Computed values

crystal & space group & system & theory & remark & surface energy γ [J/m^2] \\
\hline
CaMg7Zn4O12 & P3m1 & (02-21) surface & r2SCAN & - & 1.33 \\
Hg3 Mg1 Se4 & P-43m & (2 1 0) facet & r²SCAN+rVV10 & - & 0.37 \\
Hg (mercury) & R-3m & (02-21) facet & r2SCAN & - & 0.27 \\
O3 Sn1 Zr1 & I4/m & (1 0 0) facet & r2SCAN & perhaps lowered by a distortion & 0.26 \\